DFT results

We ran CCSD(T)//ωB97X-D3(BJ) on the gas-phase ligand exchange TaBr5 + Al(CH3)3 → Ta(CH3)Br4 + Al(CH3)2Br (remark: not checked against measurements) and found that its ΔH of reaction at 298 K is -43.5 kJ/mol.
When the intermediate in the aqueous cleavage of the Si-C bond of Si(OH)3-CH2NH2 (a cluster model of a low-k film, as made or after a plasma) by F⁻ (3 further explicit waters, etchant at 1 mol/L, associative path; at this point: adduct) is calculated with ωB97M-V/SMD//B3LYP-D4, the Si-C Wiberg bond order (bond to the leaving group) is 0.60, the IAO charge on the central Si atom is 1.78 e, the leaving-carbon IAO charge is -0.58 e and the Si-F WBO (newly formed bond) is 0.42.
When gaseous BiMe2(iBu) is calculated with PBE0-D3(BJ), the r<sub>min</sub>(Bi–C), centre to ligand is 2.250 angstrom, the longest center-to-ligand Bi-C distance is 2.273 angstrom, the intrinsic atomic orbital charge on the central Bi is 0.69 e and the net atomic charge of the central bismuth atom by Bader partitioning is 0.93 e.
When an F atom (bonded to 3 Mo of the surface; one of 3 alike) of the adsorbed product of the step WF4* → WF3* + F* (earlier: WF6 dissociates at its bond to F, then the fragment gives F to the face) on Mo(110) (clean surface) (coverage 0.89 per nm²) is calculated with RPBE ΔSCF on r2SCAN+rVV10 geometries (remark: not checked against measurements; the product may have lower forms), the F 1s binding energy shift relative to F bonded to W in gas-phase WF<sub>6</sub> (work function of the adsorbate-free surface added) is -4.15 eV.
When the reaction O-[C4H12NSi]* + HfCp(OMe)3 → O-Hf(C5H5)(OMe)2* + [C4H12NSi]OMe (HfCp(OMe)3 = (cyclopentadienyl)trimethoxohafnium) at a full inhibitor layer of bis(dimethylamino)dimethylsilane (bound by SiMe2(NMe2)2 + H* → SiC4H12N* + C2H7N; 1.7 per nm²) on amorphous HfO<sub>2</sub> with 6.7 OH/nm² (1.19 nm² cell, gas at 10 Pa) is calculated with transition-state theory on HSE06-D3(BJ)//r2SCAN+rVV10 (remark: not checked against measurements; no saddle was found; one patch of a glass that a learned potential made; the products lie above the transition state; with estimated vibrations), the log10(r<sub>net</sub> / s⁻¹) per site at 150 °C, competing reactions neglected is -7.1, the log10(r<sub>net</sub> / s⁻¹) per site at 250 °C, competing reactions neglected is -7.2 and the log10(r<sub>net</sub> / s⁻¹) per site at 350 °C, competing reactions neglected is -7.2.
When the reaction Ni* + Cl* + Hacac(g) → Ni(acac)* + HCl(g) at a top Ni atom (originally bonded to 5 Cl) on NiCl<sub>2</sub> (10-14) (1.44 nm² cell) is calculated with HSE06-D3(BJ)//r2SCAN+rVV10 (remark: not checked against measurements), the energy of reaction for ligand uptake is 0.29 eV.
We ran RPBE//rev-vdW-DF2 on the Langmuir–Hinshelwood step cyclo[C(CHC)CHCCHCHCH](a) + O(a) → cyclo[C(CHC)CCCHCHCH](a) + OH(a) over Ru(0001) (remark: a much lower path may exist) and found that its E<sub>a</sub> relative to separately adsorbed reactants is 1.73 eV.
We ran r2SCAN on r2SCAN+rVV10 geometries on a Cl atom (bonded to Zr) of intact adsorbed ZrCl4 on clean amorphous InGaZnO<sub>4</sub> (coverage 0.86 per nm²) (remark: one small patch, and a learned potential made the glass) and found that its Bader effective charge of chlorine in the ground state is -0.59 e, its q<sub>Bader</sub>(Cl) with the core hole (hole charge included) is 0.10 e and its Bader electrons gained by the adsorbate upon core-hole creation (overestimates the charge transfer) is 0.26.
When niobium at the molybdenum position paired with hydrogen at an interstitial site (Nb<sub>Mo</sub>–H<sub>i</sub>) in 2H-molybdenum disulfide [P6<sub>3</sub>/mmc, hexagonal] (2H polytype, at the measured lattice, charge 0, Cs symmetry) is calculated with DFT-HSE06 (remark: the structure may be metastable in r2SCAN), the H–S bond length at the defect is 1.355 angstrom.
We ran harmonic transition-state theory on RPBE//rev-vdW-DF2 on SiH<sub>3</sub>N(CH<sub>3</sub>)<sub>2</sub>* → N(CH<sub>3</sub>)<sub>2</sub>* + SiH<sub>3</sub>* on hex. MoSi<sub>2</sub>(10-11) (Si-term.) (remark: the reactant is unbound in this method, so this means little) and found that its log10(k<sub>1</sub>/s⁻¹), forward step, T = 200 °C is 6.3, its log10(k<sub>1</sub>/s⁻¹), forward step, T = 300 °C is 7.3 and its log10(k<sub>1</sub>/s⁻¹), forward step, T = 400 °C is 8.0.
We ran r2SCAN+rVV10 on bis(ethylcyclopentadienyl)ruthenium adsorbed on a full inhibitor layer of HCOOH (bound by HCOOH + OH* → CHO2* + H2O; 4.1 per nm²), less one molecule per cell, on amorphous SiO<sub>2</sub> with 4.1 OH/nm² (1.45 nm² cell) (remark: one patch of a glass that a learned potential made; the slab has a lower form) and found that its smallest separation between an H atom of the molecule and an O atom of an inhibitor is 2.23 angstrom, its height of the precursor's Ru relative to the undisturbed layer's topmost non-H atom is 0.8 angstrom and its net molecular charge in the adsorbed state (Bader partitioning) is 0.04 e.
We ran binary-encounter-Bethe (BEB) theory on Hartree-Fock orbitals with an ωB97M-V threshold on gaseous SnCl2(NEt2) (name: dichloro(diethylamido)tin) (remark: not checked against measurements) and found that its electron collisional ionisation rate coefficient in a Maxwellian plasma with kT_e = 2 eV is 6.5e-16 m³/s, its electron collisional ionisation rate coefficient in a Maxwellian plasma with kT_e = 3 eV is 4.9e-15 m³/s, its electron collisional ionisation rate coefficient in a Maxwellian plasma with kT_e = 5 eV is 3.1e-14 m³/s and its electron collisional ionisation rate coefficient in a Maxwellian plasma with kT_e = 10 eV is 1.6e-13 m³/s.
We ran DFT (LDA) on In-substituted Al<sub>0.83</sub>Sc<sub>0.17</sub>N in the rocksalt structure (In cation-site fraction 12.5%) (stress-free, one quasi-random Al34Sc8In6N48 cell) (remark: not checked against measurements) and found that its unit-cell parameter a is 4.185 angstrom.
We ran r2SCAN+rVV10 on Zn/O co-substituted zinc-blende Al<sub>0.75</sub>Sc<sub>0.25</sub>N with cation-site Zn and anion-site O fractions of 8.33% and 8.33% respectively (stress-free, one quasi-random Al32Sc12Zn4N44O4 cell) (remark: not checked against measurements) and found that its E − E<sub>wz</sub> is 98.0 meV per formula unit.
When the reaction Si2H6(g) + H* → SiH3* + SiH4(g) (exchange with a surface group; the molecule's Si atom gives one of its own H atoms to the leaving group, and takes the surface's) at a surface Si atom on H-covered Si(001)-2×1, with one C atom just under the site (2.36 nm² cell) is calculated with ωB97M-V//r2SCAN+rVV10 (remark: not checked against measurements), the ΔE<sub>ads</sub> before reaction (negative if bound) is -0.44 eV, the ΔE<sub>rxn</sub> from the separated reactants to the separated products is -0.21 eV, the reaction energy to the adsorbed product state, referenced to the separated reactants, before desorption is -0.43 eV and the desorption energy of the gas-phase product is 0.22 eV.
We ran B2GP-PLYP-D3(BJ)//ωB97X-D3(BJ) on gaseous SiF3(OSiMe3) (name: trifluoro(trimethylsiloxy)silane) (remark: not checked against measurements) and found that its vertical IE is 10.88 eV and its IP_ad is 9.73 eV.